Simulation summary

SG4 run on Na2InPS4 (I-42m) (remark: without LO-TO splitting) finished: top zone-centre optical mode = 524 cm-1
GLLB-SC run on CuAu-ordered In0.5Ga0.5P (P-4m2) finished: calculated energy gap = 1.77 eV [expt.: In0.5Ga0.5P (alloy, F-43m): band gap = 1.9 eV (298 K, direct, random alloy (disordered Ga/In))]